First-principles data

According to SevenNet-0 (machine-learned potential), a neutral gallium-on-aluminum antisite in Al$_2$Ga$_3$InP$_6$ [C222] (24-atom cell, chemical potentials of the pure elements) has a formation enthalpy of 0.47 eV.

According to vdW-DF-cx, a neutral platinum-on-yttrium antisite in Pt$_2$YSrP$_2$ [P-3m1] (24-atom cell, chemical potentials of the pure elements) (remark: doubtful: it includes the strain energy of another functional's geometry) has a formation enthalpy of 4.84 eV.

According to rev-vdW-DF2, a neutral platinum-on-selenium antisite (site 3 of 5) in Pt$_4$SSe$_5$Te$_2$ [P1] (24-atom cell, chemical potentials of the pure elements) (remark: doubtful: it includes the strain energy of another functional's geometry) has a formation enthalpy of 1.02 eV.

According to optPBE-vdW, a neutral vacancy on the magnesium sublattice in Cu$_2$RhMg [P4/mmm] (32-atom cell, chemical potentials of the pure elements) (remark: doubtful: it includes the strain energy of another functional's geometry) has a formation enthalpy of 2.35 eV.